Calculated properties

MnCo2Sn3 (Cmmm), +1% biaxial strain in the (100) plane
functional: DFT-PBEsol
remark: without LO-TO splitting
highest Γ-point phonon frequency: 265 cm^-1

Ba6Te2S3Se (C2)
functional: DFT-PBEsol
remark: without LO-TO splitting
highest Γ-point phonon frequency: 199 cm^-1

ZrTiTe4 (No. 10), (100) in-plane biaxial strain of +1.2%
functional: r2SCAN+D3(BJ)
remark: without LO-TO splitting
highest Γ-point phonon frequency: 244 cm^-1

W3Ni2 (No. 12)
functional: DFT-r2SCAN
remark: without LO-TO splitting
highest Γ-point phonon frequency: 267 cm^-1